Computed values

B2 RuAl (Pm-3m), Cu substituting for Al, 1 in 16 | PET-OMat-S (machine-learned potential) | substitution energy E<sub>sub</sub>: 2.10 eV
monoclinic Ti<sub>7</sub>CN<sub>6</sub> (C2/m), neutral missing Ti atom (v<sub>Ti</sub>) (site 3 of 4), 42-atom cell, from the pure elements | GGA-PBEsol | ΔE<sub>f</sub>: 3.61 eV
orthorhombic CdZn<sub>4</sub>S<sub>2</sub>Se<sub>3</sub> (Imm2) | Stillinger-Weber (force field) | bulk elastic modulus: 72 GPa
hexagonal MgSc<sub>2</sub>B<sub>6</sub> (P6/mmm), (10-10) facet, 4.7 Å film | r²SCAN | nearest-neighbor distance averaged over all atoms: 1.939 Å | film thickness (nucleus to nucleus): 3.289 Å | shortest interatomic distance: 1.617 Å
hexagonal Ca<sub>3</sub>PdAl<sub>3</sub>Ge<sub>2</sub> (P-62m), (10-10) facet, 12.0 Å film | GGA-PBEsol | electronic DOS in a window of about ±0.2 eV centered on the Fermi energy: 0.544 states/eV per atom
ZnWO4 (P2/c), Ni substituting for Zn, 1 in 4 | r²SCAN+rVV10 | total magnetic moment per cell: 2 Bohr magnetons | maximum site-projected spin moment: 1.678 Bohr magnetons
chalcopyrite CuGaTe2 (I-42d), Ti substituting for Cu, 1 in 8 | r²SCAN | lattice parameter a: 6.086 Å | lattice parameter c: 12.12 Å | mean dopant–neighbour distance over the 4 closest atoms: 2.731 Å | relative change in mean atomic volume: 2.694 %
V3Mo4 (I4/mmm), (100) surface, 7.6 Å film | GGA-PBEsol | calculated E<sub>g</sub>: 0.00 eV
monoclinic CuAgZn<sub>4</sub>Al<sub>2</sub>Se<sub>8</sub> (Cm) | r²SCAN | directionally averaged hole effective mass (harmonic mean): 0.450 m₀ | energy of mixing ΔE<sub>mix</sub> (reference states: AgZn<sub>2</sub>AlSe<sub>4</sub> and CuZn<sub>2</sub>AlSe<sub>4</sub>, both in space group Pm): 3.730 meV per atom
monoclinic LiSeAsS (Cm), (010) facet, 13.2 Å film | optB88-vdW | electron affinity: 4.57 eV
orthorhombic Fe<sub>6</sub>PtNi<sub>5</sub> (Cmmm), neutral missing Fe atom (v<sub>Fe</sub>) (next to 4 Fe, 6 Ni and 2 Pt), 36-atom cell, from the pure elements | optPBE-vdW (remark: doubtful: it includes the strain energy of another functional's geometry) | ΔE<sub>f</sub>: 1.52 eV
beta-diniobium carbide, B-on-C substitution (B<sub>C</sub>) (site 1 of 2), 4.17% B | r²SCAN | electronic DOS in a window of about ±0.4 eV centered on the Fermi energy: 0.454 states/eV per atom
TiWCo6Al4 (Pmmm) | GGA-PBEsol | magnetic moment per atom: 0.27 μ_B/atom
trigonal Sc<sub>3</sub>SnCN (P-3m1), O-on-N substitution (O<sub>N</sub>), 1 in 6 | r²SCAN | lattice parameter a: 3.298 Å | lattice parameter c: 20.17 Å | mean dopant–neighbour distance over the 6 closest atoms: 2.294 Å | relative change in mean atomic volume: -0.291 %
tetragonal La<sub>2</sub>ScZn (P4mm), (110) facet, 7.5 Å film | GGA-PBEsol | surface energy σ: 0.93 J m-2
HfPdSi (P31m), neutral Pd-on-Si antisite (next to 3 Hf and 6 Pd), 27-atom cell, from the pure elements | MACE-MPA-0 (machine-learned potential) | ΔE<sub>f</sub>: 0.64 eV
Sb<sub>4</sub>STe<sub>5</sub>, 2D sheet | HSE (remark: doubtful) | E<sub>vac</sub> − E<sub>VBM</sub>: 5.11 eV
cubic Ti<sub>3</sub>Cu (Pm-3n), neutral missing Cu atom (v<sub>Cu</sub>), 32-atom cell | SOGGA | electronic DOS in a window of about ±0.4 eV centered on the Fermi energy: 1.308 states/eV per atom
SnS2 (Fd-3m), Te substituting for S, 1 in 32 | HSE12s | calculated widest band gap in the vicinity of the Fermi level: 1.713 eV | calculated E<sub>LUMO</sub> − E<sub>HOMO</sub>: 1.713 eV; vs observed: undoped SnS2 (CdI2 type, P-3m1): band gap 2.22 eV (single crystal, 300 K, indirect, allowed transitions, optical absorption)
K<sub>2</sub>CuCoH<sub>6</sub>, film with its surfaces parallel to the (11-20) planes, about 11 Å thick (on the ordered crystal's own axes), with Cl for the outermost H | HSE | electron affinity: 4.37 eV
GdCuO<sub>2</sub>, film with its surfaces parallel to the (11-20) planes, about 7 Å thick (on the ordered crystal's own axes), with Co for the outermost Gd | HSE | electron affinity: 3.84 eV
orthorhombic MnZnSnSe<sub>4</sub> (Imma) | r²SCAN | electronic DOS in a window of about ±0.4 eV centered on the Fermi energy: 0.209 states/eV per atom | electron spin polarization in an energy window around E<sub>F</sub>: 45.36 % | maximum site-projected spin moment: 4.418 Bohr magnetons
tetragonal Cs<sub>2</sub>PbCl<sub>2</sub>At<sub>2</sub> (I4/mmm), (100) facet, 14.1 Å film | GGA-PBEsol | surface energy σ: 0.13 J m-2
K3Na3Pt3SbTe5 (Cm), middle pair | HSE | lattice parameter a: 12.33 Å | cell length b: 11.99 Å | lattice parameter c: 12.44 Å | minimum distance between the two antimony atoms: 3.967 Å
orthorhombic ScHfAg (Pnma), (001) facet, 18.1 Å film | r²SCAN | vacuum work function: 3.79 eV
rhombohedral Ti<sub>4</sub>Co<sub>3</sub> (R-3), Sc-on-Ti substitution (Sc<sub>Ti</sub>) (next to 7 Co and 7 Ti), 1 in 16 | GGA-PBEsol | electronic DOS in a window of about ±0.4 eV centered on the Fermi energy: 1.153 states/eV per atom | electron spin polarization in an energy window around E<sub>F</sub>: 6.68 % | total magnetic moment per cell: 4.673 Bohr magnetons | maximum site-projected spin moment: 0.496 Bohr magnetons
B1 yttrium nitride, La-on-Y substitution (La<sub>Y</sub>), 1 in 27 | DD-r²SCANH+SOC | calculated widest band gap in the vicinity of the Fermi level: 1.148 eV | calculated E<sub>LUMO</sub> − E<sub>HOMO</sub>: 1.148 eV; vs observed: undoped YN (Fm-3m): band gap 1.5 eV
trigonal TaSnS<sub>3</sub>Se (P3m1) | HSE06+D3(BJ) (remark: doubtful) | electronic DOS in a window of about ±0.4 eV centered on the Fermi energy: 0.236 states/eV per atom
RhPt2Al3 (P4/mmm), (110) surface, 10.3 Å film | r²SCAN+SOC | calculated E<sub>g</sub>: 0.00 eV
rhombohedral V<sub>2</sub>AlN (R-3m), (11-20) facet, 7.1 Å film | r²SCAN | electronic DOS in a window of about ±0.2 eV centered on the Fermi energy: 0.804 states/eV per atom
BaNiO2 (Cmcm), (100) surface, 14.1 Å film | GGA-PBEsol | surface energy σ: 1.16 J m-2
monoclinic HfZrSe<sub>4</sub> (Pc) | r²SCAN | directionally averaged hole effective mass (harmonic mean): 0.307 m₀ | energy of mixing ΔE<sub>mix</sub> (reference states: ZrSe<sub>2</sub> and HfSe<sub>2</sub>, both in space group Pca21): 0.267 meV per atom